Computed values

| formula | system | theory | electronic DOS in a window of about ±0.2 eV centered on the Fermi energy [states/eV per atom] | average v_F [10⁵ m/s] | maximum atom-resolved spin moment [μB] | spin polarisation near the Fermi level [%] |
|---|---|---|---|---|---|---|
| L12 TiCo₃ | +1.5% uniaxial deformation along [111] | LDA | 1.482 | 2.243 | 0.000 | -75.21 |